Computed values

r²SCAN gives rhombohedral Ga1 Pt1 Sr1 Zn1 in R3m a 4p-projected electron count per Ga site in the occupied bands of 2.9 and an occupied Ga 4p band center relative to the Fermi level of -3.00 eV.

r2SCAN+rVV10 gives CsBePaSe4 in P21/m a 5p-projected electron count per Cs site in the occupied bands of 6.0, a Cs 5p-band center vs. VBM (occupied states) of -8.35 eV, a 6d-projected electron count per Pa site in the occupied bands of 2.7, a 5f-projected electron count per Pa site in the occupied bands of 1.6, a Pa 5f-band center vs. VBM (occupied states) of -1.59 eV and a 4p-projected electron count per Se site in the occupied bands of 4.4.

r2SCAN+U+rVV10 gives triclinic Cl6 O1 S1 Ti1 in P-1 a 3d-projected electron count per Ti site in the occupied bands of 2.2, a Ti 3d-band center vs. VBM (occupied states) of -2.26 eV, a 2p-projected electron count per O site in the occupied bands of 4.7, an O 2p-band center vs. VBM (occupied states) of -4.25 eV, a 3p-projected electron count per S site in the occupied bands of 2.4 and a S 3p-band center vs. VBM (occupied states) of -5.52 eV.

r²SCAN gives monoclinic Cu8 Rb3 S6 in C2/m a 4p-projected electron count per Rb site in the occupied bands of 6.0, an occupied Rb 4p band center relative to the Fermi level of -11.77 eV, a 3d-projected electron count per Cu site in the occupied bands of 9.7, an occupied Cu 3d band center relative to the Fermi level of -2.42 eV, a 3p-projected electron count per S site in the occupied bands of 5.1 and an occupied S 3p band center relative to the Fermi level of -3.85 eV.

r²SCAN gives VNiCuZn in P4mm a 3d-projected electron count per Zn site in the occupied bands of 10 and an occupied Zn 3d band center relative to the Fermi level of -7.71 eV.

r2SCAN+rVV10 predicts that KBiSn2F8 in P2/m has a 5s-projected electron count per Sn site in the occupied bands of 1.7, a Sn 5s-band center vs. VBM (occupied states) of -3.67 eV, a 5p-projected electron count per Sn site in the occupied bands of 0.9, a Sn 5p-band center vs. VBM (occupied states) of -4.26 eV, a 2p-projected electron count per F site in the occupied bands of 5.6 and a F 2p-band center vs. VBM (occupied states) of -4.36 eV.

r²SCAN predicts that orthorhombic O4 Sr2 Zr1 in Pbam has a 4d-projected electron count per Zr site in the occupied bands of 1.8, a Zr 4d-band center vs. VBM (occupied states) of -2.38 eV, a 2p-projected electron count per O site in the occupied bands of 5.2 and an O 2p-band center vs. VBM (occupied states) of -1.38 eV.

r²SCAN predicts that orthorhombic Cu1 Lu1 S4 Zr1 in Imma has a 5d-projected electron count per Lu site in the occupied bands of 1.9, a 4f-projected electron count per Lu site in the occupied bands of 14, a Lu 4f-band center vs. VBM (occupied states) of -4.44 eV, a 3d-projected electron count per Cu site in the occupied bands of 9.7, a Cu 3d-band center vs. VBM (occupied states) of -1.51 eV and a 4d-projected electron count per Zr site in the occupied bands of 2.6.

r²SCAN predicts that tetragonal Hf1 Sc2 Ti1 Zr4 in P4/mmm has a 3d-projected electron count per Ti site in the occupied bands of 2.8 and an occupied Ti 3d band center relative to the Fermi level of -1.05 eV.

r2SCAN+U+rVV10 predicts that monoclinic C2 Fe1 O6 Tl2 in C2/m has a 6s-projected electron count per Tl site in the occupied bands of 1.8, a Tl 6s-band center vs. VBM (occupied states) of -4.12 eV, a 6p-projected electron count per Tl site in the occupied bands of 0.7, a Tl 6p-band center vs. VBM (occupied states) of -4.84 eV, a 3d-projected electron count per Fe site in the occupied bands of 6.2 and a Fe 3d-band center vs. VBM (occupied states) of -3.41 eV.

r2SCAN+rVV10 predicts that Ag2VSe4 in P-42m has a 4d-projected electron count per Ag site in the occupied bands of 9.7, an occupied Ag 4d band center relative to the Fermi level of -4.12 eV, a 3d-projected electron count per V site in the occupied bands of 3.9, an occupied V 3d band center relative to the Fermi level of -2.26 eV, a 4p-projected electron count per Se site in the occupied bands of 4.5 and an occupied Se 4p band center relative to the Fermi level of -2.50 eV.

r²SCAN gives orthorhombic Ge1 In1 Y1 in Cmcm a 4s-projected electron count per Ge site in the occupied bands of 1.4, an occupied Ge 4s band center relative to the Fermi level of -8.42 eV, a 4p-projected electron count per Ge site in the occupied bands of 3.0 and an occupied Ge 4p band center relative to the Fermi level of -2.59 eV.

r2SCAN+rVV10 predicts that monoclinic As1 Ba6 Bi2 S1 in P2_1/c has a 5p-projected electron count per Ba site in the occupied bands of 6.0, an occupied Ba 5p band center relative to the Fermi level of -14.48 eV, a 6s-projected electron count per Bi site in the occupied bands of 1.9, an occupied Bi 6s band center relative to the Fermi level of -10.43 eV, a 6p-projected electron count per Bi site in the occupied bands of 4.9 and an occupied Bi 6p band center relative to the Fermi level of -1.92 eV.

r2SCAN+rVV10 predicts that CrTe2I in C2/m has a 3d-projected electron count per Cr site in the occupied bands of 4.8, a Cr 3d-band center vs. VBM (occupied states) of -2.13 eV, a 5s-projected electron count per Te site in the occupied bands of 1.9, a Te 5s-band center vs. VBM (occupied states) of -11.24 eV, a 5p-projected electron count per Te site in the occupied bands of 4.2 and a Te 5p-band center vs. VBM (occupied states) of -2.92 eV.

r²SCAN predicts that hexagonal P2 Sc3 Se1 in P6_3/mmc has a 3d-projected electron count per Sc site in the occupied bands of 1.8, an occupied Sc 3d band center relative to the Fermi level of -3.19 eV, a 3p-projected electron count per P site in the occupied bands of 4.1, an occupied P 3p band center relative to the Fermi level of -3.32 eV, a 4p-projected electron count per Se site in the occupied bands of 4.8 and an occupied Se 4p band center relative to the Fermi level of -4.39 eV.

r²SCAN gives TiWCr in I4mm a 3d-projected electron count per Ti site in the occupied bands of 2.9, an occupied Ti 3d band center relative to the Fermi level of -1.53 eV, a 5d-projected electron count per W site in the occupied bands of 5.0, an occupied W 5d band center relative to the Fermi level of -2.26 eV, a 3d-projected electron count per Cr site in the occupied bands of 5.3 and an occupied Cr 3d band center relative to the Fermi level of -1.52 eV.